Computed values

Ruddlesden-Popper Sr5Ti4O13 with 2 Ba for Sr in 2 formula units, lowest arrangement found, stress-free, space group Cc
functional: GGA-PBEsol
remark: not checked against measurements
minimum Γ-point optical phonon wavenumber (44-atom cell, without LO/TO splitting): 43 cm^-1
max. optical phonon freq. at Γ (44-atom cell, no NAC): 812 cm^-1